Simulation summary

ωB97M-V/SMD//B3LYP-D4 predicts that the second transition state in the aqueous oxidation of the Si-B bond of SiH2(OH)-BH3⁻ (a cluster model of boron-doped silicon) by H2SO5 (3 further explicit waters, etchant at 1 mol/L, its parts already together, multistep oxidation; at this point: Si-O forms and H transfer) has a Si-B Wiberg bond order (bond to the leaving group) of 0.36, an intrinsic atomic orbital charge on the central Si of 1.24 e, an intrinsic atomic orbital charge on the leaving B of -0.39 e and a Si-O Wiberg bond order (forming bond) of 0.29.